Computed values

Compound  Theory  Result
O$_{2}$ on a clean Cu monolayer on Pd(111)  PET-MAD (a learned potential)  O$_{2}$ dissociation barrier 0.00 eV; E$_{ads}$(O$_{2}$, dissociative) -5.57 eV
gallium replacing silicon at site 1 (surrounded by 1 Ge and 3 Si) in atomic layer 3 of sample 3 of an amorphous Ti$_{0.33}$(Si,Ge)0.67 contact on Si$_{0.5}$Ge$_{0.5}$  a tunnelling model on r2SCAN (VASP, unrelaxed)  base-10 logarithm of the contact resistivity in Ω·cm² -9.35
P-on-Si defect in atomic layer 5 (site 8, next to 4 Si atoms) of the Si/amorphous Ti$_{0.50}$Si$_{0.50}$ junction, wide sample 1  a tunnelling model on HSE06 with spin–orbit coupling  base-10 logarithm of the contact resistivity in Ω·cm² -9.48
substitutional Se on Ge site 19 (7 Ti and 1 Si neighbors) in the amorphous Ti$_{0.50}$(Si,Ge)0.50 contact film on Si$_{0.5}$Ge$_{0.5}$ (wide sample 4)  a tunnelling model on r2SCAN (VASP, relaxed)  base-10 logarithm of the contact resistivity in Ω·cm² -9.00